{"compound": "perovskite SrTiO3:Ba,Hf (6 Ba_Sr + 6 Hf_Ti per 8 f.u.)", "system": "one fully relaxed SQS supercell, Cm symmetry, a_pc ≤ b_pc ≤ c_pc", "method": "DFT (LDA)", "remark": "not checked against measurements; the cell is polar, so this may be a frozen ferroelectric's response; omits the quantum motion that keeps real SrTiO3 non-polar; includes local shifts around the defects", "polarization estimated from nominal ionic charges [μC/cm2]": 7.3}
{"compound": "BaTiO3 perovskite with 2 N on O sites and 1 oxygen vacancy per 8 f.u.", "system": "zero-stress geometry in P1, lowest-energy atomic arrangement found, axes chosen so that a_pc ≤ b_pc ≤ c_pc", "method": "DFT-PBEsol", "remark": "not checked against measurements; the cell is polar, so this may be a frozen ferroelectric's response; includes local shifts around the defects", "polarization estimated from nominal ionic charges [μC/cm2]": 19.2}
{"compound": "perovskite SrZrO3:Sc,F (1 Sc_Zr + 1 F_O per 8 f.u.)", "system": "zero-stress geometry in P1, lowest-energy atomic arrangement found, axes chosen so that a_pc ≤ b_pc ≤ c_pc", "method": "DFT-PBEsol", "remark": "not checked against measurements; the cell is polar, so this may be a frozen ferroelectric's response; includes local shifts around the defects", "polarization estimated from nominal ionic charges [μC/cm2]": 1.7}
{"compound": "perovskite SrZrO3 with 1 In for Zr and 1 F for O in 8 formula units", "system": "lowest arrangement found, stress-free, space group P1, pseudocubic axes a ≤ b ≤ c", "method": "DFT-PBEsol", "remark": "not checked against measurements; the cell is polar, so this may be a frozen ferroelectric's response; includes local shifts around the defects", "polarization estimated from nominal ionic charges [μC/cm2]": 1.5}
{"compound": "perovskite SrZrO3 with 1 Zn for Zr and 1 O vacancy in 8 formula units", "system": "lowest arrangement found, stress-free, space group P1, pseudocubic axes a ≤ b ≤ c", "method": "DFT-PBEsol", "remark": "not checked against measurements; the cell is polar, so this may be a frozen ferroelectric's response; includes local shifts around the defects", "polarization estimated from nominal ionic charges [μC/cm2]": 4.9}
{"compound": "perovskite CaTiO3 with 1 Zn for Ti and 2 La for Ca in 8 formula units", "system": "lowest arrangement found, stress-free, space group P1, pseudocubic axes a ≤ b ≤ c", "method": "DFT (LDA)", "remark": "not checked against measurements; the perovskite cell's tilts and polarity may come from its cation order; the cell is polar, so this may be a frozen ferroelectric's response; includes local shifts around the defects", "polarization estimated from nominal ionic charges [μC/cm2]": 4.9}
{"compound": "anatase TiO2 with zinc replacing 1 of the titanium atoms and 1 zinc interstitial in every 16 formula units", "system": "lowest-energy configuration found, zero stress, space group Pmm2, ideal anatase axes a ≤ b", "method": "DFT (LDA)", "remark": "not checked against measurements; functionals give different space groups; the cell is polar, so this may be a frozen ferroelectric's response; includes local shifts around the defects", "polarization estimated from nominal ionic charges [μC/cm2]": 3.6}
{"compound": "perovskite CaTiO3 with 2 Er substituting for Ti and 1 O vacancy per 8 formula units", "system": "zero-stress geometry in P1, lowest-energy atomic arrangement found, axes chosen so that a_pc ≤ b_pc ≤ c_pc", "method": "DFT-PBEsol", "remark": "not checked against measurements; the cell is polar, so this may be a frozen ferroelectric's response; includes local shifts around the defects", "polarization estimated from nominal ionic charges [μC/cm2]": 20.2}